optPBE-vdW predicts that In5AlP4Sb2 in Cm has a volume of 29 Å³/atom.
PBEsol predicts that In5P2As3 in I-4m2 has a bulk modulus of 59 GPa.
PET-OMat-S (machine-learned potential) predicts that TiCo5As in P4/mmm has a bulk modulus of 161 GPa.
PET-OMAD-S (machine-learned potential) gives NiPdAuZn3 in I4/mmm (under biaxial strain of -0.75% in the (110) plane) a volume of 13 Å³/atom.
optB88-vdW predicts that Nb6InGa in Pm-3 (uniaxially strained by +2.4% along [111], zero transverse strain) has a computed band gap of 0.0 eV.
r²SCAN predicts that PbSn2ZnTe4 in P4mm has a volume of 31 Å³/atom.
r²SCAN+D3(BJ) gives HfTiZr2Te8 in C2 a volume of 30 Å³/atom.
PBEsol gives SnSi5C6 in P-4m2 (remark: doubtful) a hole mass (harmonic mean over directions) of 0.569 m_e.